Formula; Symmetry; Theory; Remark; Enthalpy of formation [eV per atom]; experiment
NdCo2Cd10; Cmcm, orthorhombic; DFT-PBE; -; 0.00; -
ReTiMo2Te8; Pmm2, orthorhombic; DFT (r2SCAN); doubtful: it includes the strain energy of another functional's geometry; -0.26; -
LiAlPBr; P63mc, hexagonal; PET-MAD-S 1.6 (machine-learned potential); -; -0.31; -
La3Ni8B6; Fmmm; DFT-PBE; -; -0.34; -
Ni3Au; Pm-3m; DFT-PBEsol; -; 0.09; -
Zr2TiMoS8; P2/m; PET-OMat-S (machine-learned potential); doubtful: it includes the strain energy of another functional's geometry; -1.19; -
cubic SrHfO3; -; SevenNet-l3i5+D3(BJ) (machine-learned potential); -; -3.46; SrHfO3 (monoclinic): formation enthalpy = -1783.6 kJ/mol (298 K)
Na4BaS2Cl2; P4/mmm; DFT-PBEsol; -; -1.44; -